According to HSE06, TiV₂C₂ (Immm) has a θ_D from elastic constants of 808.4 K. At the PET-OMat-S (machine-learned potential) level, In₃Te₂S₂ (C2/m) shows a θ_D from elastic constants of 194.1 K.